free-standing (100) slab of polar orthorhombic (Pca21) Hf0.5Zr0.5O2 with 6 cation layers, c-axis polar, Hf and Zr planes alternating, (1×2) cell, no adsorbates, 2 In substituted for Hf and 1 O vacancy in each 51 Å² cell, dopants in the cation layer just below the surface at the face of lower vacuum level before doping by one-shot HSE06 on r2SCAN+rVV10 orbitals and geometries (remark: the same calculation in r2SCAN+rVV10 missed its lab check; the doped film is only metastable with the dopants in the middle; includes a rearrangement of a face with the dopants in the middle) => segregation energy from the film's middle (negative if favorable) -0.090 eV per In